indium chromium nickel selenide InCr4NiSe8 [F-43m] by PBEsol+DMFT → largest long-lived d-shell local moment in the paramagnetic state 3.166 μB, largest unscreened (instantaneous) d-shell local moment 3.395 μB
KH3Cu2Se2O10 [C2/m], neutral vacancy on the hydrogen sublattice (2-fold site), cell size N_atoms = 36 by PBEsol0 → calculated highest occupied to lowest unoccupied eigenvalue gap 0.000 eV, maximum local spin moment 0.664 μB
zirconium molybdenum germanide ZrMoGe [Pnma], (001)-oriented surface, t_film = 4.1 Å by DFT-PBEsol → density of states within about 0.2 eV of the Fermi energy 1.004 states/eV per atom
Pd2F5 [P-1], S substituting for F (site 2 of 3), 1 in 20 by DFT-r2SCAN (remark: doubtful: it includes the strain energy of another functional's geometry) → energy of substitution 2.06 eV
rubidium oxide RbO8 [P4/mmm], neutral interstitial hydrogen, cell size N_atoms = 36 by r2SCAN+D3(BJ) → density of states within about 0.4 eV of the Fermi energy 0.455 states/eV per atom
ZrHf2C2N (10-10) [P-3m1], t_film = 11.3 Å by DFT-HSE06 (remark: doubtful: it includes the strain energy of another functional's geometry) → surface energy per unit area 4.07 J/m2
Au-Cu-Sn compound Au8CuSn2 [C2/m] by WC → density of states within about 0.4 eV of the Fermi energy 0.321 states/eV per atom
Mg4Ta3MnN8 [R-3m], neutral Mn-on-Ta antisite, 32-atom cell by DFT-r2SCAN → mean outward NN displacement Δr around the defect 0.023 Å, maximum atomic displacement in the host lattice 0.059 Å
calcium molybdenum oxide CaMo2O4 [Cmcm], neutral vacancy on the calcium sublattice, cell size N_atoms = 42 by DFT-r2SCAN → mean outward NN displacement Δr around the defect 0.056 Å, maximum atomic displacement in the host lattice 0.445 Å
Li2BaCaBi2 [C2/m] by DFT-r2SCAN → average volume per atom 29.5 Å³ per atom
titanium niobium germanide Ti3Nb3Ge4 [C2] by r2SCAN+SOC → density of states within about 0.4 eV of the Fermi energy 0.404 states/eV per atom
Y4N2Te3 [C2/m], (010) surface, 4.0 Å film by DFT-PBEsol → surface energy per unit area 0.71 J/m2